crystal  case  theory  remark  result
amorphous SiO2 with 4.1 OH per 100 Å² of surface  reaction MoF6 → MoF5* + F* at a full inhibitor layer of bis(dimethylamino)dimethylsilane (bound by SiMe2(NMe2)2 + H* → SiC4H12N* + C2H7N; 2.1 per nm²), less one molecule per cell,, 1.45 nm² surface unit cell  r2SCAN+rVV10  not checked against measurements; one patch of a glass that a learned potential made; the reference layer relaxed to a lower form; the slab has a lower form  transition-state energy (relative to the separated reactants) 1.14 eV
amorphous Si3N4 with 4.3 NH2 and 4.3 NH per nm²  reaction N-H* + HfCp(NMe2)3 → N-Hf(C5H5)(NMe2)2* + HNMe2 (HfCp(NMe2)3 = (cyclopentadienyl)tris(dimethylamido)hafnium) at a full inhibitor layer of methanesulfonic acid (bound by MeSO3H + NH2* → CH3SO3* + NH3; 3.4 per nm²), 1.16 nm² cell  rev-vdW-DF2//r2SCAN+rVV10  not checked against measurements; a spectator ligand has slipped on or left its metal; from a constrained structure, not a true saddle; its edge-sharing tetrahedra may be unusually reactive; one patch of a glass that a learned potential made; the slab has a lower form  transition-state energy (relative to the separated reactants) 2.00 eV; activation barrier (from the adsorbed state) 2.71 eV; shift of the transition-state energy by the inhibitor (inhibited less uninhibited surface, each at its best site) 2.30 eV
hydroxylated monoclinic ZrO2(-111), with 4.5 bridging OH per nm²  reaction O-H* + HfCl4 → O-HfCl3* + HCl at a full inhibitor layer of acetylacetone (enol) (bound by Hacac + OH* → C5H7O2* + H2O; 3.0 per nm²), less one molecule per cell,, 1.33 nm² cell  HSE06-D3(BJ)//r2SCAN+rVV10  not checked against measurements; a lower path may exist; the reference layer relaxed to a lower form; the top may be a constrained point on the way into the layer  transition-state energy (relative to the separated reactants) -1.33 eV; shift of the transition-state energy by the inhibitor (inhibited less uninhibited surface, each at its best site) 1.48 eV
amorphous Al2O3 with 7.2 OH per nm²  reaction MoCl5 → MoCl4* + Cl* at a full inhibitor layer of phenol (bound by phenol + OH* → C6H5O* + H2O; 3.6 per nm²), less one molecule per cell,, 1.11 nm² cell  optB88-vdW//r2SCAN+rVV10  not checked against measurements; from a constrained structure, not a true saddle; one patch of a glass that a learned potential made; the slab has a lower form  transition-state energy (relative to the separated reactants) -0.22 eV; activation barrier (from the adsorbed state) 1.20 eV; shift of the transition-state energy by the inhibitor (inhibited less uninhibited surface, each at its best site) 1.36 eV